RPBE//rev-vdW-DF2 run on Si(CH3)(N(C(CH3)(NCH3))(CH3)) adsorbed on the (0001) surface of ruthenium (remark: the same calculation in rev-vdW-DF2 missed its lab check) finished: ΔE_form (ref. CH4(g), NH3(g), SiH4(g), H2(g)) = 4.41 eV
optB88-vdW//rev-vdW-DF2 run on Mo(321) with adsorbed SiH2N(CH3)2 (remark: the same calculation in rev-vdW-DF2 missed its lab check) finished: ΔE_form (ref. CH4(g), NH3(g), SiH4(g), H2(g)) = -1.21 eV